Calculated properties

formula & space group & system & theory & remark & result & experiment \\
\hline
TaMo$_5$ & P4/mmm & - & MS-PBEl & - & density of states within about 0.2 eV of the Fermi energy 0.533 states/eV per atom & - \\
GeGaAsSe & P3m1 & - & r²SCAN+rVV10 & doubtful: it includes the strain energy of another functional's geometry & heat of formation -0.35 eV/atom & - \\
Zn$_6$Te$_5$Se & Cm & - & GLLB-SC & - & m$_e$* 0.11 mₑ & - \\
TaNb$_2$Mn & Immm & - & GGA-PBEsol & - & lowest zone-center optical phonon frequency (negative if imaginary) 141.3 1/cm & - \\
CaPd2Ag4 & I4/mmm & - & HSE & - & bulk modulus B$_0$ 87 GPa & - \\
Sc$_3$Au$_2$Zn & P4/mmm & - & r²SCAN & - & bulk modulus B$_0$ 102 GPa & - \\
Ag$_2$AlBTe$_2$Se$_2$ & C2 & - & GGA-PBEsol & - & mean nearest-neighbour distance of Se 2.074 angstrom; mean nearest-neighbour distance of Te 2.272 angstrom & - \\
Li$_2$BaBiP & I4mm & - & GGA-PBEsol & - & lowest zone-center optical phonon frequency (negative if imaginary) 44.43 1/cm & - \\
ordered SnW$_{0.5}$Mo$_{0.5}$S$_4$ & P3m1 & - & r²SCANh+SOC & - & computed smallest direct gap 1.076 eV & - \\
cubic CeO$_2$ & - & +0.5% biaxial strain in the (111) plane & GGA-PBEsol & - & computed band-gap energy 1.95 eV & unstrained CeO2 (Fm-3m): band gap = 3.19 eV \\
AgMg$_2$BO$_4$ & I-42m & - & rVV10 & - & harmonic mean of the directional hole effective masses 1.360 mₑ & - \\
FePd & Fddd & - & BEEF-vdW & - & mean atomic volume 14.2 Å³/atom & - \\
ZnMoN$_2$ & P6$_3$/mmc & +1.5% biaxial strain in the (10-10) plane, other dimensions held & HSE & - & lowest zone-center optical phonon frequency (negative if imaginary) 55.74 1/cm & - \\
RbLiWO$_4$ & I-4 & -1.2% uniaxial strain along [001] & r²SCAN0 & - & mean atomic volume 18.3 Å³/atom & - \\
SnPbGe2 & P3m1 & - & r²SCAN & - & mean atomic volume 30.3 Å³/atom & - \\
TiCu$_5$ & Cmmm & on the lattice of TiPt5 & vdW-DF-C09 & - & computed band-gap energy 0.00 eV & - \\